Simulation summary

## K₂CdSiTe₄ in I4̄2m, #121, (110) in-plane biaxial strain of +3%, no out-of-plane cell relaxation
HSE06 results
calculated minimum direct band gap: 2.021 eV
energy relative to the unstrained structure: 8.520 meV atom⁻¹
average in-plane stress (σ_xx + σ_yy)/2 (tensile > 0): 1.257 GPa

## Cs3AuGe4 in Pmmn, -1% uniaxial strain along [010]
HSE06@PBE results
calculated minimum direct band gap: 1.423 eV

## Li₃NbO₈ in I4̄2m, #121
GW (G0W0 from HSE06) results
calculated minimum direct band gap: 6.211 eV

## cesium tellurite in P321, #150
GW (G0W0 from r²SCAN) results
calculated minimum direct band gap: 5.803 eV

## Sr₂GeO₂S₂ in C2/m, #12
WC results
calculated minimum direct band gap: 2.224 eV

## Ga₄Al₄As₆BiSb in Pm, #6
HSE06 results
calculated minimum direct band gap: 0.267 eV

## LiBa4Bi3O12 in Im-3m
B3PW91 results
calculated minimum direct band gap: 2.398 eV

## Y4Cu4Se3STe4 in Pm
SG4 results
calculated minimum direct band gap: 1.133 eV

## Cd2TeCl2 in P-3m1
r²SCAN+D3(BJ) results
calculated minimum direct band gap: 0.913 eV

## AgSeO3 in P21/m, on the lattice of AgTeO3
B1WC results
calculated minimum direct band gap: 1.623 eV

## Cs4TaSb3N8 in P-4
OFR2 results
calculated minimum direct band gap: 1.631 eV

## α-SnS in Pnma, +1.6% biaxial strain in the (001) plane
r2SCAN results
calculated minimum direct band gap: 1.565 eV
observed: unstrained SnS (orthorhombic, Pnma): smallest direct gap = 1.3 eV (bulk)